DFT results

When a Ti$_\text{Te}$ center in a-Te–O (33.3 at.% Te and 66.7 at.% O) (avg. over sites) is calculated with HSE06 (remark: this method failed its lab check; a learned potential made the glass; only 2 of 6 sites gave a value), the effective on-site correlation energy U at charge -1 is -0.53 eV. We ran r²SCAN on Co$_{0.57}$Fe$_{0.28}$B$_{0.15}$ metallic glass (remark: a learned potential made the glass) and found that its harmonic c$_V$ at 500 K is 0.465 J g⁻¹ K⁻¹ and its harmonic c$_V$ at 600 K is 0.473 J g⁻¹ K⁻¹.